Computed values

amorphous In-Ga-Zn-O (In:Ga:Zn = 2:1:3), Zn atom (bonded to 4 O; to 5 O without the defect; 2.65 Å from the defect) at interstitial H (charge -1; as a hydroxyl; nearest metals Zn at 2.3 Å, In at 2.5 Å, Zn at 2.6 Å, In at 2.8 Å and In at 2.8 Å) by HSE06 on r²SCAN geometries (remark: such values missed their lab check; a learned potential made the glass; it may ionize in a larger cell; metals trap two of the electrons, and in HSE06 such forms are almost never as stable as charge +1) -> C_Q(⁶⁷Zn) 35.2 MHz
amorphous Ga-Zn mixed oxide with a molar Ga-to-Zn ratio of 1:5, Zn atom (bonded to 4 O; 3.35 Å from the defect) at an O vacancy holding two H (charge 0; as two H on metals; the missing O was bonded to 2 Ga and 1 Zn; nearest metals Ga at 1.8 Å, Zn at 2.0 Å, Ga at 2.8 Å, Zn at 3.2 Å and Zn at 3.3 Å) by LAK on r²SCAN geometries (remark: such values missed their lab check; a learned potential made the glass; includes a lasting rearrangement of the glass) -> C_Q(⁶⁷Zn) -19.3 MHz
amorphous Ga-Zn mixed oxide with a molar Ga-to-Zn ratio of 1:2, Zn atom (bonded to 4 O; 2.84 Å from the defect) at an O vacancy (charge 0; the missing O was bonded to 1 Ga and 3 Zn; nearest metals Zn at 1.4 Å, Ga at 1.7 Å, Zn at 2.5 Å, Zn at 2.7 Å and Zn at 2.8 Å) by r2SCAN (remark: such values missed their lab check; a learned potential made the glass) -> C_Q(⁶⁷Zn) -17.7 MHz, EFG tensor asymmetry 0.24
amorphous In-Zn mixed oxide with a molar In-to-Zn ratio of 2:1, Zn atom (bonded to 4 O at 1.94 to 2.07 Å), quenched structure 3, no defects by LAK on r²SCAN geometries (remark: such values missed their lab check; a learned potential made the glass) -> C_Q(⁶⁷Zn) 9.6 MHz
amorphous In-Zn mixed oxide with a molar In-to-Zn ratio of 1:5, Zn atom (bonded to 4 O; 2.89 Å from the defect) at interstitial H (charge +1; as a hydroxyl; nearest metals In at 2.5 Å, Zn at 2.5 Å, Zn at 2.6 Å, Zn at 2.8 Å and Zn at 2.8 Å) by r2SCAN (remark: such values missed their lab check; a learned potential made the glass; includes a lasting rearrangement of the glass) -> C_Q(⁶⁷Zn) 11.9 MHz, EFG tensor asymmetry 0.41
amorphous InGaZnO4, Zn atom (bonded to 4 O; 2.45 Å from the defect) at an O vacancy (charge +2; the missing O was bonded to 1 In, 1 Ga and 2 Zn; nearest metals Zn at 1.9 Å, Ga at 2.0 Å, Zn at 2.4 Å, In at 2.5 Å and Ga at 3.2 Å) by LAK on r²SCAN geometries (remark: such values missed their lab check; a learned potential made the glass) -> C_Q(⁶⁷Zn) -27.7 MHz
amorphous In-Zn oxide (In:Zn = 1:3), Zn atom (bonded to 4 O at 1.95 to 1.98 Å), defect-free, quenched sample 5 by r²SCAN with semicore states (remark: such values missed their lab check; a learned potential made the glass) -> C_Q(⁶⁷Zn) -11.0 MHz
amorphous In-Ga-Zn-O (In:Ga:Zn = 1:1:4), Zn atom (bonded to 4 O; 2.49 Å from the defect) at an O vacancy holding two H (charge +2; as one H on metal and a hydroxyl; the missing O was bonded to 2 In and 2 Zn; nearest metals In at 1.9 Å, Zn at 2.1 Å, Zn at 2.2 Å, Ga at 3.1 Å and In at 3.2 Å) by LAK on r²SCAN geometries (remark: such values missed their lab check; a learned potential made the glass) -> C_Q(⁶⁷Zn) 19.3 MHz